First-principles data

Task: estimate the DFT-r2SCAN result for a freestanding [110]-oriented nanowire, 0.48 nm in diameter, of Ag (space group Fm-3m, #225) (3 atoms/cell) (remark: another spin state competes).
Answer: density of states at the Fermi level 0.536 states/(eV atom)

Task: estimate the DFT-PBEsol result for random vacancies on the Al sublattice of Al2Lu (space group Fd-3m, #227) (Al-site fraction 9%, overall site fraction 5.9/100).
Answer: density of states at the Fermi level 0.67 states/(eV atom)

Task: estimate the RPBE on rescaled r²SCAN geometries result for a freestanding 1.75 nm thick membrane with (100) surface orientation, made of CoSi (space group P2_13, #198) (32 layers of atoms, each face ending in cobalt and silicon, cut 1.32 Å above the Co/Si layer beneath) (remark: functionals differ widely on its moments).
Answer: density of states at the Fermi level 0.438 states/(eV atom)

Q: What does RPBE on rescaled r²SCAN geometries give for a freestanding 0.64 nm thick membrane with (0001) surface orientation, made of Ru (space group P6_3/mmc, #194) (slab of 3 atomic layers, ordered N adlayer (7.9 atoms/nm²) on the top surface)?
A: The density of states at the Fermi level (per atom of the conductor) is 1.28 states/(eV atom).

Task: estimate the DFT-PBEsol result for randomly distributed H_N substitutional defects in TaN (space group Fm-3m, #225) (N-site fraction 24%, overall site fraction 12.0/100) (remark: the perfect host distorts too).
Answer: density of states at the Fermi level 0.29 states/(eV atom)

Q: What does DFT-PBEsol give for atomic site-swapping disorder in Ta2Si (space group I4/mcm, #140) (long-range order parameter S = 0.74, with 1 fully ordered and 0 fully disordered)?
A: The density of states at the Fermi level is 0.60 states/(eV atom) and the energy above the perfect crystal is 0.247 eV/atom.

Q: What does PBEsol on rescaled r²SCAN geometries give for a freestanding 1.18 nm thick membrane with (001) surface orientation, made of NbAs (space group I4_1md, #109) (thickness: 8 atomic layers, surfaces: nonequivalent, top termination: Nb)?
A: The density of states at the Fermi level is 0.630 states/(eV atom).

Task: estimate the DFT-PBEsol result for randomly distributed Zr_Si substitutional defects in ZrSi2 (space group Cmcm, #63) (Si-site fraction 9%, overall site fraction 5.9/100) (remark: the lattice partly rebuilt itself on relaxing).
Answer: density of states at the Fermi level 0.33 states/(eV atom)

Q: What does LDA on PBEsol geometries give for a random distribution of interstitial oxygen in CuAl2 (space group I4/mcm, #140) (concentration of 11.9 per 100 host sites) (remark: a cell changed shape, which a film might not allow)?
A: The density of states at the Fermi level is 0.29 states/(eV atom).

Task: estimate the PBEsol on rescaled r²SCAN geometries result for a freestanding 3.01 nm thick membrane with (111) surface orientation, made of RhAl (space group Pm-3m, #221) (35 atomic layers, symmetric Al termination).
Answer: density of states at the Fermi level 0.237 states/(eV atom)

Q: What does RPBE on rescaled r²SCAN geometries give for a freestanding 1.16 nm thick membrane with (100) surface orientation, made of Ir (space group Fm-3m, #225) (slab of 6 atomic layers, ordered N adlayer (6.7 atoms/nm²) on the top surface)?
A: The density of states at the Fermi level (per atom of the conductor) is 1.26 states/(eV atom).

Task: estimate the DFT-PBEsol result for randomly distributed Ni_Si substitutional defects in Ni2Si (space group Pnma, #62) (Si-site fraction 9%, overall site fraction 3.1/100).
Answer: density of states at the Fermi level 0.44 states/(eV atom)

Q: What does RPBE on rescaled r²SCAN geometries give for a freestanding 1.9 nm thick membrane with (110) surface orientation, made of RuAl (space group Pm-3m, #221) (slab of 9 atomic layers, ordered H adlayer (7.9 atoms/nm²) on the top surface) (remark: a slightly lower magnetic state may exist)?
A: The density of states at the Fermi level (per atom of the conductor) is 0.941 states/(eV atom).

Task: estimate the DFT-r2SCAN result for a freestanding 1.84 nm thick membrane with (111) surface orientation, made of CoSi2 (space group Fm-3m, #225) (18 atomic planes, both surfaces ending in Si 0.77 Å above the adjacent Co plane as cut, ordered H overlayer adsorbed on the upper surface at a coverage of 8.2 atoms nm⁻²).
Answer: density of states at the Fermi level (per atom of the conductor) 0.371 states/(eV atom)

Task: estimate the PBEsol on rescaled r²SCAN geometries result for a freestanding 1.82 nm thick membrane with (111) surface orientation, made of Mo (space group Im-3m, #229) (20 ML thick).
Answer: density of states at the Fermi level 0.547 states/(eV atom)

Task: estimate the PBEsol on rescaled r²SCAN geometries result for a freestanding 0.19 nm thick membrane with (100) surface orientation, made of Rh (space group Fm-3m, #225) (thickness of 1 atomic plane).
Answer: density of states at the Fermi level 1.94 states/(eV atom)

Task: estimate the PBEsol on rescaled r²SCAN geometries result for a freestanding 1.75 nm thick membrane with (0001) surface orientation, made of MoP (space group P-6m2, #187) (11-atomic-layer slab, Mo termination on both surfaces, ordered F overlayer adsorbed on the upper one at a coverage of 5.5 atoms/nm²).
Answer: density of states at the Fermi level (per atom of the conductor) 0.565 states/(eV atom)

Task: estimate the DFT-r2SCAN result for a freestanding 3.03 nm thick membrane with (110) surface orientation, made of Cu (space group Fm-3m, #225) (24 ML thick).
Answer: density of states at the Fermi level 0.274 states/(eV atom)

Q: What does PBEsol on rescaled r²SCAN geometries give for a freestanding [111]-oriented nanowire, 0.6 nm in diameter, of Mo3Al (space group Pm-3n, #223) (16 atoms per unit cell, composition Al4Mo12) (remark: functionals differ widely on its moments; its moments gain little, and may vanish with more k-points)?
A: The density of states at the Fermi level is 0.837 states/(eV atom).

Task: estimate the RPBE on rescaled r²SCAN geometries result for a freestanding 1.77 nm thick membrane with (111) surface orientation, made of RuSi (space group Pm-3m, #221) (21 atomic layers, symmetric Si termination).
Answer: density of states at the Fermi level 0.193 states/(eV atom)

Q: What does DFT-PBEsol give for random vacancies on the Si sublattice of NiSi (space group Pnma, #62) (Si-site fraction 24%, overall site fraction 12.0/100) (remark: the lattice partly rebuilt itself on relaxing; a cell changed shape, which a film might not allow)?
A: The density of states at the Fermi level is 0.38 states/(eV atom).

Task: estimate the PBEsol on rescaled r²SCAN geometries result for a freestanding 3.05 nm thick membrane with (110) surface orientation, made of Nb (space group Im-3m, #229) (13 ML thick).
Answer: density of states at the Fermi level 1.40 states/(eV atom)

Q: What does r²SCAN on PBEsol geometries give for random vacancies on the Si sublattice of Ru2Si (space group Pnma, #62) (Si-site fraction 19%, overall site fraction 6.2/100) (remark: many defects may have changed form on relaxing; a cell changed shape, which a film might not allow; not fully relaxed)?
A: The density of states at the Fermi level is 0.83 states/(eV atom).

Task: estimate the LDA on PBEsol geometries result for a random distribution of interstitial oxygen in Al (space group Fm-3m, #225) (concentration of 5.8 per 100 host sites).
Answer: density of states at the Fermi level 0.38 states/(eV atom)

Task: estimate the r²SCAN on PBEsol geometries result for random vacancies on the Mo sublattice of MoSi2 (space group I4/mmm, #139) (Mo-site fraction 10%, overall site fraction 3.2/100).
Answer: density of states at the Fermi level 0.076 states/(eV atom)

Q: What does r²SCAN on PBEsol geometries give for antisite disorder in Ni5Al3 (space group Cmmm) (long-range order parameter 0.00, where 1 is ordered and 0 random) (remark: a cell changed shape, which a film might not allow)?
A: The density of states at the Fermi level is 0.63 states/(eV atom) and the energy above the perfect crystal is 0.204 eV/atom.

Task: estimate the DFT-PBEsol result for randomly placed interstitial C atoms in Al3Sc (space group Pm-3m) (5.8 per 100 lattice sites).
Answer: density of states at the Fermi level 0.35 states/(eV atom)

Q: What does PBEsol + non-self-consistent spin-orbit coupling on rescaled r²SCAN geometries give for a freestanding [0001]-oriented nanowire, 1 nm in diameter, of Os (space group P6_3/mmc, #194) (24 atoms/cell) (remark: functionals differ widely on its moments)?
A: The density of states at the Fermi level is 1.34 states/(eV atom).

Q: What does RPBE on rescaled r²SCAN geometries give for a freestanding 0.68 nm thick membrane with (110) surface orientation, made of WSi2 (space group I4/mmm, #139) (3 ML thick)?
A: The density of states at the Fermi level is 0.923 states/(eV atom).

Task: estimate the r²SCAN on PBEsol geometries result for atomic site-swapping disorder in Rh2Si (space group Pnma, #62) (long-range order parameter S = 0.74, with 1 fully ordered and 0 fully disordered) (remark: the perfect host distorts too).
Answer: density of states at the Fermi level 0.71 states/(eV atom) and energy above the perfect crystal 0.191 eV/atom

Task: estimate the RPBE on rescaled r²SCAN geometries result for a freestanding 0.9 nm thick membrane with (010) surface orientation, made of PtSi (space group Pnma, #62) (5 ML thick).
Answer: density of states at the Fermi level 0.314 states/(eV atom)

Q: What does LDA on PBEsol geometries give for randomly distributed Mo_Ta substitutional defects in TaC (space group Fm-3m, #225) (Ta-site fraction 6%, overall site fraction 2.9/100)?
A: The density of states at the Fermi level is 0.32 states/(eV atom).